Task: estimate the transition-state theory on HSE06-D3(BJ)//r2SCAN+rVV10 result for bis(acetylacetonato)dicarbonylruthenium adsorbed on a full inhibitor layer of bis(dimethylamino)dimethylsilane (bound by SiMe2(NMe2)2 + H* → SiC4H12N* + C2H7N; 0.7 per nm²) on methyl-functionalized amorphous SiO$_{2}$ (model of SiOCH) with 2.8 Si-CH$_{3}$/nm² and 1.4 OH/nm² (1.45 nm² supercell, gas pressure 10 Pa) (remark: not checked against measurements; one patch of a glass that a learned potential made; the slab may have a lower form; with estimated vibrations).
Answer: log10 of the equilibrium fractional coverage by the intact molecule, ignoring reactions (250 °C) -7.0

Task: estimate the transition-state theory on rev-vdW-DF2//r2SCAN+rVV10 result for trichloro(cyclopentadienyl)hafnium adsorbed on a full inhibitor layer of (dimethylamino)trimethylsilane (bound by SiMe3(NMe2) → SiC5H14N* + ½ H2; 1.9 per nm²), less one molecule per cell, on Ru(0001) (clean surface) (1.57 nm² supercell, gas pressure 10 Pa) (remark: not checked against measurements; with estimated vibrations).
Answer: log10 of the equilibrium fractional coverage by the intact molecule, ignoring reactions (250 °C) 0.0

Q: What does transition-state theory on optB88-vdW//r2SCAN+rVV10 give for acetylacetone (enol) adsorbed on Pt(111) (clean surface) (1.07 nm² supercell, gas pressure 10 Pa) (remark: not checked against measurements; its electronic state is in doubt)?
A: The log10 of the equilibrium fractional coverage by the intact molecule, ignoring reactions (250 °C) is -4.6.

Q: What does transition-state theory on rev-vdW-DF2//r2SCAN+rVV10 give for ethanol adsorbed on W(110) (clean surface) (1.13 nm² supercell, gas pressure 10 Pa) (remark: this method missed its lab check on desorption)?
A: The log10 of the equilibrium fractional coverage by the intact molecule, ignoring reactions (250 °C) is -3.5.

Task: estimate the transition-state theory on HSE06-D3(BJ)//r2SCAN+rVV10 result for (1-ethyl-1,4-cyclohexadiene)(ethylbenzene)ruthenium adsorbed on amorphous TiO$_{2}$ with 4.1 OH/nm² (1.46 nm² supercell, gas pressure 10 Pa) (remark: not checked against measurements; crowded by its periodic images; one patch of a glass that a learned potential made).
Answer: log10 of the equilibrium fractional coverage by the intact molecule, ignoring reactions (250 °C) -0.1

Task: estimate the transition-state theory on HSE06-D3(BJ)//r2SCAN+rVV10 result for Mo(CO)6 adsorbed on a full inhibitor layer of pivalic acid (bound by tBuCOOH + NH2* → C5H9O2* + NH3; 3.4 per nm²), less one molecule per cell, on amorphous Si$_{3}$N$_{4}$ film surface with NH$_{2}$ and NH site densities of 4.3 and 4.3 nm⁻², respectively (1.16 nm² supercell, gas pressure 10 Pa) (remark: not checked against measurements; one patch of a glass that a learned potential made; the slab has a lower form; with estimated vibrations).
Answer: log10 of the equilibrium fractional coverage by the intact molecule, ignoring reactions (250 °C) -7.0

Task: estimate the transition-state theory on r2SCAN+rVV10 result for HfCl4 adsorbed on a full inhibitor layer of iodoethane (bound by EtI → C2H5* + I*; 1.7 per nm²), less one molecule per cell, on amorphous HfO2 with 6.7 OH per nm² (1.19 nm² cell, gas at 10 Pa) (remark: not checked against measurements; one patch of a glass that a learned potential made; with estimated vibrations).
Answer: log10 of the equilibrium fractional coverage by the intact molecule, ignoring reactions (250 °C) 0.0

Q: What does transition-state theory on rev-vdW-DF2//r2SCAN+rVV10 give for tricarbonyl(trimethylenemethane)ruthenium adsorbed on a full inhibitor layer of pyridine (bound by pyridine → C5H4N* + ½ H2; 4.6 per nm²) on bare Mo(110) (1.54 nm² cell, gas at 10 Pa) (remark: not checked against measurements; with estimated vibrations)?
A: The log10 of the equilibrium fractional coverage by the intact molecule, ignoring reactions (250 °C) is -10.4.

Task: estimate the transition-state theory on rev-vdW-DF2//r2SCAN+rVV10 result for tetrakis(dimethylamido)hafnium adsorbed on H-terminated 4H-SiC(0001) (one H per surface Si atom) (0.98 nm² supercell, gas pressure 10 Pa) (remark: not checked against measurements; on the hexagonally stacked one of this polytype's two terraces).
Answer: log10 of the equilibrium fractional coverage by the intact molecule, ignoring reactions (250 °C) -10.6

Task: estimate the transition-state theory on optB88-vdW//r2SCAN+rVV10 result for HfI4 adsorbed on a full inhibitor layer of acetylacetone (enol) (bound by Hacac → C5H7O2* + ½ H2; 2.7 per nm²), less one molecule per cell, on bare Cu(111) (1.48 nm² cell, gas at 10 Pa) (remark: not checked against measurements; the inhibitors move aside, over an unknown barrier; with estimated vibrations).
Answer: log10 of the equilibrium fractional coverage by the intact molecule, ignoring reactions (250 °C) 0.0

Task: estimate the transition-state theory on HSE06-D3(BJ)//r2SCAN+rVV10 result for Mo(CO)6 adsorbed on a full inhibitor layer of butylphosphonic acid (bound by BuPO3H2 + OH* → PC4H10O3* + H2O; 5.4 per nm²) on amorphous Al$_{2}$O$_{3}$ with 7.2 OH/nm² (1.11 nm² supercell, gas pressure 10 Pa) (remark: not checked against measurements; one patch of a glass that a learned potential made; the reference layer relaxed to a lower form; the slab has a lower form; with estimated vibrations).
Answer: log10 of the equilibrium fractional coverage by the intact molecule, ignoring reactions (250 °C) -8.7

Task: estimate the transition-state theory on optB88-vdW//r2SCAN+rVV10 result for tetrakis(dimethylamido)hafnium adsorbed on a full inhibitor layer of ethanol (bound by EtOH + OH* → C2H5O* + H2O; 4.7 per nm²), less one molecule per cell, on amorphous Ta$_{2}$O$_{5}$ with 4.7 OH/nm² (1.27 nm² supercell, gas pressure 10 Pa) (remark: not checked against measurements; one patch of a glass that a learned potential made; the slab has a lower form; with estimated vibrations).
Answer: log10 of the equilibrium fractional coverage by the intact molecule, ignoring reactions (250 °C) -2.8

Task: estimate the transition-state theory on r2SCAN+rVV10 result for MoCl5 adsorbed on a full inhibitor layer of aniline (bound by aniline + OH* → C6H6N* + H2O; 4.2 per nm²), less one molecule per cell, on Cu2O(100) with 5.6 bridging OH per nm² (a model of copper's native oxide) (1.43 nm² cell, gas at 10 Pa) (remark: not checked against measurements; the adsorbed precursor is ionized, so this holds only at about one per cell; with estimated vibrations).
Answer: log10 of the equilibrium fractional coverage by the intact molecule, ignoring reactions (400 °C) 0.0

Task: estimate the transition-state theory on optB88-vdW//r2SCAN+rVV10 result for tetrakis(tert-butoxo)hafnium adsorbed on hydroxylated m-ZrO$_{2}$(-111) with 4.5 bridging OH/nm² (1.33 nm² supercell, gas pressure 10 Pa) (remark: not checked against measurements; includes a rearrangement of the surface).
Answer: log10 of the equilibrium fractional coverage by the intact molecule, ignoring reactions (250 °C) 0.0

Task: estimate the transition-state theory on r2SCAN+rVV10 result for WF6 adsorbed on a full inhibitor layer of acetylacetone (enol) (bound by Hacac → C5H7O2* + ½ H2; 3.4 per nm²), less one molecule per cell, on bare TiN(100) surface (1.78 nm² supercell, gas pressure 10 Pa) (remark: not checked against measurements; it binds more strongly between the inhibitors; its electronic state is in doubt; the adsorbed precursor is ionized, so this holds only at about one per cell; with estimated vibrations).
Answer: log10 of the equilibrium fractional coverage by the intact molecule, ignoring reactions (400 °C) -3.1

Q: What does transition-state theory on rev-vdW-DF2//r2SCAN+rVV10 give for bis(ethylcyclopentadienyl)ruthenium adsorbed on a full inhibitor layer of aniline (bound by aniline → C6H6N* + ½ H2; 2.0 per nm²) on Co(0001) (clean surface) (1.47 nm² supercell, gas pressure 10 Pa) (remark: not checked against measurements; the inhibitors move aside, over an unknown barrier; with estimated vibrations)?
A: The log10 of the equilibrium fractional coverage by the intact molecule, ignoring reactions (250 °C) is -5.6.